Calculated properties

We ran r2SCAN on NaSm3GeS7 in No. 173 and found that its c_V(298 K) is 0.354 kJ/(kg K). When Sr2NF in No. 166 is calculated with r2SCAN, the c_V(298 K) is 0.438 kJ/(kg K). When Sr3TeO6 in P21/c is calculated with r2SCAN, the c_V(298 K) is 0.412 kJ/(kg K). When rhombohedral CsGeCl3 in R3m is calculated with r2SCAN+rVV10, the c_V(298 K) is 0.386 kJ/(kg K).